DFT results

NaSrBiSe3 (space group P21/m) by HSE06 -> calculated energy gap 2.2 eV
orthorhombic Sc2MgN (space group Cmcm, no. 63) by r²SCAN -> hyperbolic spectral bandwidth Δ(ħω) 0.00 eV, avg. Im ε_inter for λ from 800 to 2500 nm 24
monoclinic Ti3Mn5P4 (space group Pm, no. 6) by r²SCAN -> average QTAIM charge of Ti 1.39 e, average QTAIM charge of Mn 0.40 e, average QTAIM charge of P -1.54 e
orthorhombic TaCrCo (space group Imma, no. 74) by r²SCAN -> bare intraband plasma frequency ħω_p 3.38 eV, unscreened plasma energy (minimum over polarisation directions) 3.26 eV, lowest bulk plasmon energy 20.43 eV, solar-weighted absorptance of an optically thick sample 38 %, T_vis of a 10 nm film 13 %, hyperbolic spectral bandwidth Δ(ħω) 0.00 eV
monoclinic C3H2F3N3S (space group P21/c, no. 14) by r2SCAN+rVV10 -> VB1–VB2 splitting 0.00 eV
monoclinic Ba2HfF8 (space group Cm, no. 8) by r²SCAN -> Ba 5p orbital occupancy per atom 5.9, occupied Ba 5p band centre relative to the VBM -8.27 eV, Hf 5d orbital occupancy per atom 1.4, occupied Hf 5d band centre relative to the VBM -3.03 eV, F 2p orbital occupancy per atom 5.7, occupied F 2p band centre relative to the VBM -1.45 eV
tetragonal K2TlGaO4 (space group I-4, no. 82) by r²SCAN -> hole effective mass in the ab plane 3.6 m_0, hole effective mass along the c axis 1.3 m_0
beta-chromium phosphate (space group Cmcm, no. 63) by r2SCAN+U -> me*[001] 2.2 m_0, effective mass of electrons along the crystallographic b axis 3.4 m_0, electron mass parallel to the a-axis 3.5 m_0